Computed values

compound & symmetry & case & method & remark & result \\
\hline
V4AuSiC2 & P-6m2 & (11-20) surface, 5.8 Å film & PBEsol & - & near-Fermi-level density of states (DOS, window half-width ≈ 0.2 eV) 0.973 states/eV per atom \\
HfPdNiAl & P-3m1 & - & r2SCAN+rVV10 & - & near-Fermi-level density of states (DOS, window half-width ≈ 0.2 eV) 0.512 states/eV per atom \\
CaCuBi & - & (110)-oriented slab, ≈9 Å thick, Ca → Ba substitution at the outermost Ca sites & r2SCAN & - & near-Fermi-level density of states (DOS, window half-width ≈ 0.2 eV) 0.177 states/eV per atom \\
Nb3SiN (110) & Cmcm & t_film = 9.4 Å & optB88-vdW & - & near-Fermi-level density of states (DOS, window half-width ≈ 0.2 eV) 0.654 states/eV per atom \\
Zr3Au3Cu2 & P-62m & (10-10) surface, 17.8 Å film & r2SCAN+D3(BJ)-ATM & - & near-Fermi-level density of states (DOS, window half-width ≈ 0.2 eV) 0.867 states/eV per atom \\
Sc2RuSn (110) & P4/mmm & t_film = 6.8 Å & HSE06 & doubtful & near-Fermi-level density of states (DOS, window half-width ≈ 0.2 eV) 0.501 states/eV per atom \\
hexagonal close-packed aluminum (10-11) & - & t_film = 15.3 Å & HSE06 & - & near-Fermi-level density of states (DOS, window half-width ≈ 0.2 eV) 0.389 states/eV per atom \\
Y2HfN3 (10-10) & P-3m1 & t_film = 8.6 Å & PBEsol & - & near-Fermi-level density of states (DOS, window half-width ≈ 0.2 eV) 0.330 states/eV per atom \\
ZrAu2Ga & Fm-3m & - & PBEsol+SOC & doubtful & near-Fermi-level density of states (DOS, window half-width ≈ 0.2 eV) 0.376 states/eV per atom; mean carrier speed at the Fermi energy 6.879 10⁵ m/s \\
SrAu2Al2 (100) & I4/mmm & t_film = 4.3 Å & rev-vdW-DF2 & - & near-Fermi-level density of states (DOS, window half-width ≈ 0.2 eV) 0.851 states/eV per atom \\
HfSbTe & Immm & - & HSE06 & - & near-Fermi-level density of states (DOS, window half-width ≈ 0.2 eV) 0.121 states/eV per atom \\
PuNiC2 & Amm2 & - & rVV10 & - & near-Fermi-level density of states (DOS, window half-width ≈ 0.2 eV) 1.159 states/eV per atom; mean carrier speed at the Fermi energy 1.153 10⁵ m/s; spin polarization around the Fermi energy 74.07 %; maximum local spin moment 4.513 μB \\
perovskite rubidium copper trifluoride & I4/mcm & - & vdW-DF3-opt2 & - & near-Fermi-level density of states (DOS, window half-width ≈ 0.2 eV) 0.250 states/eV per atom \\
Co2PtNi2Al5 (101) & P4/mmm & t_film = 8.3 Å & PBEsol & - & near-Fermi-level density of states (DOS, window half-width ≈ 0.2 eV) 0.622 states/eV per atom; spin polarization around the Fermi energy -16.19 %; maximum local spin moment 1.061 μB \\
LaAgZn2 & Fm-3m & (110) surface, 7.2 Å film & PBEsol & - & near-Fermi-level density of states (DOS, window half-width ≈ 0.2 eV) 0.821 states/eV per atom \\
Fe7Ir & I4/mmm & (100) surface, 6.0 Å film & HSE06 & - & near-Fermi-level density of states (DOS, window half-width ≈ 0.2 eV) 0.355 states/eV per atom; maximum local spin moment 3.317 μB \\
Ir4Rh5 & I4/mmm & - & PBEsol & - & near-Fermi-level density of states (DOS, window half-width ≈ 0.2 eV) 1.020 states/eV per atom \\
Nb3In (110) & P4/mmm & t_film = 4.8 Å & optB86b-vdW & - & near-Fermi-level density of states (DOS, window half-width ≈ 0.2 eV) 1.365 states/eV per atom \\
FePt2Ni & - & (100)-oriented slab, ≈9 Å thick, Fe → Co substitution at the outermost Fe sites & r2SCAN & - & near-Fermi-level density of states (DOS, window half-width ≈ 0.2 eV) 0.803 states/eV per atom; spin polarization around the Fermi energy -52.15 %; maximum local spin moment 3.400 μB \\
ScZrBi & P4/nmm & - & LDA & - & near-Fermi-level density of states (DOS, window half-width ≈ 0.2 eV) 0.970 states/eV per atom \\
Mn8N & Fm-3m & - & PBEsol & doubtful & near-Fermi-level density of states (DOS, window half-width ≈ 0.2 eV) 0.852 states/eV per atom; spin polarization around the Fermi energy -29.05 %; polycrystalline shear modulus in the Voigt-Reuss-Hill approximation 135.6 GPa; aggregate Young's modulus Y (VRH) 340.9 GPa; elastic stiffness constant C11 349.0 GPa; elastic stiffness constant C12 176.2 GPa \\
Ir (iridium) & P6_3/mmc & (0001) surface plane, t_film = 11.1 Å & HISS & - & near-Fermi-level density of states (DOS, window half-width ≈ 0.2 eV) 0.805 states/eV per atom \\
SrPdAuSn2 & P4/nmm & - & rMS-RPBEl & - & near-Fermi-level density of states (DOS, window half-width ≈ 0.2 eV) 0.416 states/eV per atom \\
ScPd5Ag2 & - & (100)-oriented slab, ~8 Å thick ({110} of the parent tetragonal lattice), outermost Ag replaced by Zn & r2SCAN & - & near-Fermi-level density of states (DOS, window half-width ≈ 0.2 eV) 0.286 states/eV per atom \\